First-principles data

amorphous InGaZnO4 of low density (4.75 g/cm³), O atom (neighbours Zn at 1.90 Å (which has 4 O), In at 2.03 Å (4 O), In at 2.05 Å (5 O); 2.44 Å from the defect) at an O vacancy (charge +1; the missing O was bonded to 3 In; nearest metals In at 2.2 Å, In at 2.3 Å, In at 3.0 Å, Zn at 3.2 Å and In at 3.7 Å)
functional: r2SCAN meta-GGA
remark: not checked against measurements; a learned potential made the glass; this form is never the stable one in HSE06
¹⁷O Fermi contact term: -77.6 MHz
oxygen-17 principal hyperfine parameter A of smallest magnitude: -69.3 MHz
principal ¹⁷O HFCC (middle in magnitude): -70.3 MHz
¹⁷O hyperfine principal value (largest in magnitude): -93.2 MHz